First-principles data

Q: What does ωB97X-D3(BJ) give for gaseous W(CO)5(py)⁻ (doublet, anion of: pentacarbonyl(pyridine)tungsten)?
A: The minimum W–C distance between central atom and ligand is 1.979 Å, the max. central atom-ligand distance d(W-C) is 2.054 Å, the interatomic distance d(W-N) is 2.223 Å, the smallest C–W–C bond angle is 88 °, the maximum C-W-C angle is 177 ° and the smallest C–W–N bond angle is 91 °.

Q: What does ωB97M-V/C-PCM//B3LYP-D4 give for the Si–Si bond of the Si cluster SiF<sub>3</sub>–SiH<sub>3</sub> oxidized by aqueous CH3C(O)OOH in the presence of HF (3 additional explicit water molecules, 1 M preassociated etchant, stepwise oxidation) (remark: this method missed its lab check; the change with temperature is unreliable)?
A: The log10 of the reaction rate per bond in 1/s from the Eyring equation at 80 °C with the preassociated etchant complex at 1 M is 2.5.

Task: estimate the RPBE//rev-vdW-DF2 result for the reaction Ru(acac)* + H* → Ru* + Hacac* on Al/Ru-terminated RuAl(110) (Hacac: acetylacetone (enol), acac: acetylacetonate) (remark: this method puts whole depositions too far uphill).
Answer: reaction energy at infinite separation of the adsorbed species 0.84 eV

Q: What does r²SCAN give for B on Ga's site next to interstitial N in wurtzite GaN (space group P63mc) (charge +3, Cs symmetry, local vibrational mode: the 12th highest of 13, in a phonon gap)?
A: The fractional contribution to the mode kinetic energy from a Ga atom in the neighbourhood of the defect is 0.06.